DFT results

## W2CoNi (Pmmm, #47)
DFT-PBE results
density of electronic states g(E) within roughly 0.2 eV on either side of the Fermi level: 0.682 states/eV per atom
Fermi-surface average of vF: 3.883 10⁵ m/s

## Ag2Ni3Sn2(010) surface (Cm, #8), 6.0 Å film
DFT-PBEsol results
density of electronic states g(E) within roughly 0.2 eV on either side of the Fermi level: 0.721 states/eV per atom